Simulation summary

## HfO2 in Pca21, Sr on Hf's site next to Y on Hf's site, in its lowest form at each charge
DD-r²SCAN results
remark: not checked against measurements
V_rel (q = -1, EF = VBM): 20.2 Å^3
relaxation volume in charge state -1 with the Fermi level at the conduction band minimum: 18.3 Å^3
dΔE_f/dε for (001) in-plane biaxial strain (positive in tension), q = -1, εF = 0 at the VBM: -345 meV/%
dE_f/dε (uniaxial stress ∥ [100], tensile ε > 0, q = -1, EF = E_VBM): -113 meV/%

## a Si vacancy near the interface of Si2N2O on Si(001), 3.5 Å into the Si from interface 1
r2SCAN results
remark: one site in one model; one charge is only metastable; the same calculation in HSE06 missed its lab check
(-2/-3) charge transition level above the Si VBM: 1.14 eV

## Si-terminated bare CoSi₂(111) surface (outermost trilayer Si-Co-Si), Br atom (bonded to Ti, and to Si and Co of the surface; one of 2 alike) of intact adsorbed TiBr4, coverage 0.91 per nm²
RPBE ΔSCF on r²SCAN+rVV10 geometries results
remark: not checked against measurements; partly dissociated, with a bond stretched by over 18%; at best metastable, as a reacted form is lower
ΔBE(Br 3d5/2) vs. Br bonded to Ti in TiBr₄(g) (adsorbate-free surface work function Φ added): -1.67 eV

## RuTi in No. 221, Ga diffusing by the vacancy mechanism, on Ru's site, paired with a vacancy of Ru
RPBE on r²SCAN geometries results
remark: not checked against measurements; an upper bound; activation energies built on it missed their lab check
activation energy for migration in three dimensions: 3.87 eV
energy of the highest solute–vacancy exchange transition state above the lowest-energy solute–vacancy pair: 3.12 eV

## amorphous In-Ga oxide (In:Ga = 3:1), O atom (bonded to 3 In and 1 Ga; 2.67 Å from the defect) at interstitial H (charge -1; as a hydroxyl; nearest metals In at 2.6 Å, In at 2.6 Å, In at 3.0 Å, In at 3.0 Å and Ga at 3.2 Å)
r2SCAN results
remark: not checked against measurements; a learned potential made the glass; it may ionize in a larger cell; metals trap two of the electrons, and in HSE06 such forms are almost never as stable as charge +1; includes a lasting rearrangement of the glass; without the cell's charged background, about 0.2 eV higher per unit of positive charge; with the core hole its sign may differ
O 1s binding energy shift in the initial-state approximation, relative to the O mean in the pristine film: -0.02 eV
ΔEB(O 1s, initial state) with respect to the same site in the defect-free cell: 0.06 eV

## cluster of 3 Ti atoms on adsorbate-free Ge(100) in the p(2×2) buckled-dimer reconstruction, lowest form found, including any reaction with the surface
r²SCAN+rVV10 results
remark: this method missed its lab check; an atom lies within the surface; includes the cost of raising sunken adatoms to the surface; it reacts with the surface, and a lower structure may well be missing
cluster binding energy per atom vs. separated adatoms on the surface (positive = bound): -0.14 eV

## ordered Hf₀.₅Zr₀.₅O₂ in No. 7, F_O-La_Zr complex, polar orthorhombic phase, Hf and Zr in alternate (001) planes, charge -1, spin 1/2, on the O site with 1 Hf and 2 Zr at a mean 2.11 Å, about C1 symmetry, nucleus: O with 2 Hf at 2.13 to 2.19 Å and 2 Zr at 2.14 to 2.17 Å, 2.17 Å from the atom with the most spin
HSE06 results
remark: this charge is never the stable one
¹⁷O A-tensor eigenvalue of smallest magnitude: 3.93 MHz
principal component of A(¹⁷O) with the second-largest magnitude: 5.19 MHz
oxygen-17 hyperfine interaction tensor eigenvalue farthest from zero: -14.9 MHz
core-polarization contribution to the ¹⁷O isotropic hyperfine coupling constant: 3.67 MHz

## H₂ adsorbed on the N(CH₃)₂-precovered (4.3 nm⁻²), Al/Sc-terminated Al₃Sc(111) surface, 1.16 nm² cell
r²SCAN+rVV10//rev-vdW-DF2 results
remark: the same calculation in rev-vdW-DF2 missed its lab check on clean surfaces; it binds differently on the clean surface
change in adsorption energy relative to the clean surface (positive = weaker binding): -0.04 eV

## a-Si:H with 10 at.% H (H₁₂Si₁₀₈ model), reaction Si-H + HCl → Si-Cl + H2 of one molecule with one Si-H bond, at one 1.49 Å bond picked for a low transition state, with the attacked Si bonded to H at 1.49, Si at 2.40, Si at 2.44 and Si at 2.47 Å, and the leaving H to 1 Si
r²SCAN on r²SCAN+rVV10 geometries results
remark: barely checked against measurements; a learned potential made the glass; other bonds change too; some cells of the glass have a lower form; probably about 0.2 eV too low, to judge by coupled cluster on molecules; the highest of 2 saddles; a higher saddle may lie on the way
ETS (vs. free gas + empty glass): 0.89 eV

## amorphous oxide of Ga and Zn in the atomic ratio 5:1, O atom (bonded to 2 Ga and 1 Zn; 3.47 Å from the defect) at interstitial H (charge +1; as a hydroxyl; nearest metals Ga at 2.4 Å, Ga at 2.4 Å, Ga at 2.6 Å, Zn at 2.7 Å and Zn at 3.1 Å)
r2SCAN results
remark: such values missed their lab check; a learned potential made the glass
electric quadrupole coupling constant C_Q of the O-17 nucleus: 5.21 MHz
electric field gradient asymmetry parameter: 0.70

## bare TiO₂(110) (rutile), recoil ejection of O from the surface, kick 50° from the outward normal at a random open azimuth to the O atom, which has 2 O-Ti bonds to the surface and is outermost, 1.15 nm² cell at 0 K
RPBE on r²SCAN geometries results
remark: not checked against measurements
E_removal (neutral O to infinite separation, unrelaxed): 7.58 eV

## free-standing α-PbO₂-type (Pbcn) GeO₂(001) slab with 6 cation layers, indexed on a 4.3 × 5.3 × 4.8 Å cell, 2×1 cell, with 2 HF taken up on each face per 46 Å² cell
r²SCAN+rVV10 results
remark: not checked against measurements; sensitive to the arrangement of H
absolute electrostatic potential energy difference between the vacuum regions on either side of the slab: 0.00 eV
ionisation potential shift relative to the clean slab (measured from the bulk valence band maximum, averaged over the two faces): -0.47 eV